Within r2SCAN, Zr3NiO in Cmcm (+2% biaxial strain in the (001) plane, other dimensions held) (remark: without LO-TO splitting) is found to have a highest optical phonon frequency at Γ of 383 1/cm. Within SevenNet-l3i5 (machine-learned potential), MgZrIrNi in No. 216 is found to have a lowest Γ-point phonon frequency excluding acoustic modes (imaginary reported as negative) of 56.94 1/cm. Ti$_{2}$N$_{2}$S in No. 139 was studied in r2SCAN, where its lowest Γ-point phonon frequency excluding acoustic modes (imaginary reported as negative) equals 81.57 1/cm. HfPt$_{3}$S$_{8}$ in No. 164 was studied in rVV10, where its E$_{f}$ equals -0.78 eV/atom. LuY$_{2}$Cu in No. 123 was studied in vdW-DF2, where its density of states within about 0.2 eV of the Fermi energy equals 1.399 states/eV per atom and its Fermi velocity averaged over the Fermi surface equals 2.593 10⁵ m/s. Within LDA, ZrPt$_{3}$S$_{8}$ in No. 164 is found to have a second-order elastic constant C$_{33}$ of 34.46 GPa, a second-order elastic constant C$_{44}$ of 29.86 GPa and a Poisson's ratio ν$_{H}$ in the Hill approximation of 0.247. Within PET-OMat-S (machine-learned potential), CsK4Cl5 in Immm is found to have a mean atomic volume of 35.1 Å3/atom. Within GW (G0W0 from PBEsol), Cs$_{3}$Rb$_{2}$AgSb$_{2}$ in No. 166 is found to have a computed lowest direct band-gap energy E$_{dir}$ of 1.917 eV. Within PBEsol, Ti2WIn in P4/mmm (+1% uniaxial strain along [110]) is found to have a density of states within about 0.2 eV of the Fermi energy of 0.656 states/eV per atom, a Fermi velocity averaged over the Fermi surface of 3.371 10⁵ m/s, an E$_{strained}$ − E$_{unstrained}$ of 1.001 meV atom⁻¹ and a tension-positive uniaxial stress of 2.007 GPa. Cu$_{4}$Fe$_{2}$SiGeS$_{8}$ in No. 6 was studied in r2SCAN (remark: doubtful), where its directional harmonic mean hole mass ⟨1/m$_{h}$*⟩⁻¹ equals 1.566 m_e. Within HISS+SOC, Cu4AgIn in C2/m (on the lattice of Au4AgIn) is found to have a density of states within about 0.2 eV of the Fermi energy of 0.250 states/eV per atom. MoSiC2 in R3m was studied in r2SCAN, where its mean atomic volume equals 11.6 Å3/atom. Within PBEsol+D3, AgZnSO$_{4}$F in No. 15 (remark: doubtful) is found to have a directional harmonic mean hole mass ⟨1/m$_{h}$*⟩⁻¹ of 6.055 m_e. Within r2SCAN, Y4P3Se in I4/mmm is found to have a density of states within about 0.2 eV of the Fermi energy of 0.204 states/eV per atom. As measured, unstrained SnS2 (CdI2 type, P-3m1) has a smallest direct gap of 2.88 eV (single crystal, forbidden direct transitions, optical absorption). SnS$_{2}$ in No. 166 (-0.8% biaxial strain in the (0001) plane) was studied in PBEsol, where its computed lowest direct band-gap energy E$_{dir}$ equals 1.622 eV. Within rMS-RPBEl, NaLa$_{2}$TaO$_{6}$ in No. 14 is found to have a computed lowest direct band-gap energy E$_{dir}$ of 4.394 eV. GaAl4As4Sb in Imm2 was studied in PBEsol (remark: without LO-TO splitting), where its highest optical phonon frequency at Γ equals 372 1/cm. TiNbC$_{2}$ in No. 160 (on the lattice of TiCrC2) was studied in PBEsol (remark: without LO-TO splitting), where its highest optical phonon frequency at Γ equals 870 1/cm. Within LDA, PdCu$_{4}$Sb in No. 216 (at 4 GPa) is found to have a density of states within about 0.2 eV of the Fermi energy of 0.372 states/eV per atom. As measured, ZnTe (cubic, F-43m) has a band gap of 2.26 eV (300 K). ZnTe in No. 160 was studied in HISS+SOC, where its computed lowest direct band-gap energy E$_{dir}$ equals 2.319 eV. K$_{2}$Li$_{4}$BiAs in No. 25 was studied in LMBJ (remark: doubtful), where its directional harmonic mean hole mass ⟨1/m$_{h}$*⟩⁻¹ equals 0.431 m_e. vacancy-ordered double perovskite Cs$_{2}$HfBr$_{6}$ in No. 225 was studied in optB88-vdW, where its mean atomic volume equals 35.4 Å3/atom. InGaPAs in Pmm2 was studied in PET-MAD-S 1.6 (machine-learned potential), where its mean atomic volume equals 24.2 Å3/atom. Within PBEsol, ZrPt$_{2}$Zn in No. 123 (remark: without LO-TO splitting) is found to have a highest optical phonon frequency at Γ of 213 1/cm. Experimentally, MoTe2 (phase not stated) has a band gap of 1.0 eV (approximate). Within PBEsol+DMFT, MoTe$_{2}$ in No. 187 is found to have a computed bandgap energy of 0.82 eV. Within HISS, Sr$_{2}$IrPtCN in No. 22 (remark: doubtful: the cell and its end members may not have kept one structure) is found to have a ΔH$_{mix}$ relative to Sr$_{2}$IrPtN$_{2}$ (Pmmm) and Sr$_{2}$IrPtC$_{2}$ (Pmmm) of -68.34 meV atom⁻¹. NiPd2In3 in P-3m1 was studied in SevenNet-0 (machine-learned potential), where its Hill shear modulus equals 9.26 GPa, its modulus of elasticity (Hill average) equals 27.03 GPa, its second-order elastic constant C$_{11}$ equals 137.6 GPa, its second-order elastic constant C$_{12}$ equals 108.0 GPa, its second-order elastic constant C$_{13}$ equals 94.10 GPa and its second-order elastic constant C$_{33}$ equals 151.8 GPa. Mg$_{2}$PtZn in No. 194 was studied in r2SCAN, where its theoretical density equals 7.276 g/cc, its mean nearest-neighbour distance equals 2.663 Å, its length of lattice vector a equals 4.418 Å, its unit cell dimension c equals 8.348 Å and its average distance from the Zn site to its 3 nearest neighbors equals 2.550 Å. Within LDA, ZrTeS$_{4}$ in No. 10 is found to have an incompressibility of 41 GPa. Within SCAN, MgYCu$_{2}$ in No. 123 (remark: doubtful: it includes the strain energy of another functional's geometry) is found to have an E$_{f}$ of -0.19 eV/atom. Within revTPSS, Ru$_{3}$Al in No. 225 (on the lattice of Fe3Al) is found to have a density of states within about 0.2 eV of the Fermi energy of 0.943 states/eV per atom and a Fermi velocity averaged over the Fermi surface of 2.267 10⁵ m/s. Ga$_{7}$NAs$_{6}$ in No. 146 was studied in PET-OMat-S (machine-learned potential), where its Hill shear modulus equals 43.25 GPa, its modulus of elasticity (Hill average) equals 106.7 GPa, its second-order elastic constant C$_{11}$ equals 130.9 GPa, its second-order elastic constant C$_{12}$ equals 36.98 GPa, its second-order elastic constant C$_{13}$ equals 29.96 GPa and its second-order elastic constant C$_{33}$ equals 144.2 GPa.